Calculated properties

r2SCAN+U gives La2NiRuO6 (R-3) an average electron effective mass of 2.00 mₑ.
DFT (r2SCAN) predicts that AuAlSn (P4/nmm) has an absorptive part of the interband relative permittivity at 0.5 eV of 41, an absorptive part of the interband relative permittivity at 0.75 eV of 38, an absorptive part of the interband relative permittivity at 1 eV of 28, an absorptive part of the interband relative permittivity at 1.25 eV of 28, an absorptive part of the interband relative permittivity at 1.5 eV of 29 and an absorptive part of the interband relative permittivity at 2 eV of 33.
DFT (r2SCAN) gives Pd4BiAs2 (P42/mnm) a real part of the dielectric constant at a wavelength of 633 nm of -6.3 and an ε″(633 nm) of 23.
DFT (r2SCAN) gives Sc2Ti2CSb2 (I4/mmm) a minimum titanium–carbon bond distance d_min of 2.11 Å, a minimum scandium–carbon bond distance d_min of 2.30 Å and a minimum titanium–antimony bond distance d_min of 2.96 Å.
DFT (r2SCAN) gives V3Se4 (C2/m) an elastic constant C11 of 140 GPa, an elastic constant C12 of 36.8 GPa, an elastic constant C13 of 38.3 GPa, an elastic constant C22 of 124 GPa, an elastic constant C23 of 43.3 GPa and an elastic constant C33 of 152 GPa.
DFT (r2SCAN) gives Ca2Pt3AgGa4 (P-4m2) an abs. cross section per particle volume (small sphere in water, 400–700 nm) of 29 μm²/μm³ and an abs. cross section per particle volume (small sphere in water, 700–1350 nm) of 3.8 μm²/μm³.
r2SCAN+rVV10 predicts that CsAg2AuS2 (C2/m) has a sulfur 3p occupation number per atom of 4.8 and a barycentre of the filled part of the S 3p band referenced to the valence band edge E_v of -2.92 eV.
DFT (r2SCAN) predicts that VGa (P4/mmm) (remark: With all its spins parallel, the crystal lies 93 meV per spin above this order in r2SCAN, which is far less than in the model. So its spins don't follow the model, and none of these values can be relied on) has an average spin moment per V atom including induced moments of 1.82 Bohr magnetons.
DFT (r2SCAN) gives PuCdPN (R-3m) a N quadrupolar coupling constant C_Q (absolute value) of 1.39 MHz and a highest N NQR frequency of 1.04 MHz.
r2SCAN+U gives BaMgVF6 (P-31c) a Mg quadrupolar coupling constant C_Q (absolute value) of 0.979 MHz, a highest Mg NQR frequency of 0.294 MHz, a principal component of the electric field gradient at the vanadium site of 0.90 ×10²¹ V/m², a η_Q(V) of 0.00, a V quadrupolar coupling constant C_Q (absolute value) of 1.13 MHz and a highest V NQR frequency of 0.243 MHz.
DFT (r2SCAN) predicts that NaV3Br8 (R-3m) has an average spin moment per V atom including induced moments of 2.66 Bohr magnetons.
DFT (r2SCAN) predicts that Nb10Ge6S (P-31m) has a L* value of 78, an a* (CIELAB colour) of 3, a CIELAB yellow-blue coordinate b* of 5 and a CIELAB chroma of 6.
r2SCAN+U predicts that Ca6Co3RhO12 (P-1) has a hull distance of 27 meV atom⁻¹ and a theoretical density of 4.64 g/cm^3.
DFT (r2SCAN) gives Ti3Sb (I4/mcm) an elastic constant C11 of 222 GPa, an elastic constant C12 of 79.1 GPa, an elastic constant C13 of 54.7 GPa, an elastic constant C33 of 203 GPa, an elastic constant C44 of 42.0 GPa and an elastic constant C66 of 84.0 GPa.
r2SCAN+U predicts that K2Cu2IrO6 (R-3m) has a wavelength of the reflectance dip of 580 nm and a reflectivity at the dip of 33 %.
r2SCAN+rVV10 gives FrKNaBi (P-3m1) a principal component of the electric field gradient at the sodium site of 1.66 ×10²¹ V/m², a η_Q(Na) of 0.00, a Na quadrupolar coupling constant C_Q (absolute value) of 4.17 MHz, a highest Na NQR frequency of 2.09 MHz, a principal component of the electric field gradient at the bismuth site of 0.23 ×10²¹ V/m² and a η_Q(Bi) of 0.00.